First-principles data

compound  case  theory  remark  energy of the transition state relative to the neutral passivated site alone [eV]  energy of the final state relative to the neutral passivated site alone [eV]
threefold-coordinated As with a dangling bond, bonded to one As, one Ga and one In, near the interface of Al2O3 on the As-terminated In0.5Ga0.5As(001) surface  1.4 Å into the In0.5Ga0.5As from interface 2, the lower As-terminated (001) face of In0.5Ga0.5As against Al2O3, total charge 0, reaction: As-H → bare As + H in a nearby bond  r2SCAN  one path at one site in one model; the bonds that change differ from those named; not checked against measurements  0.86  -0.49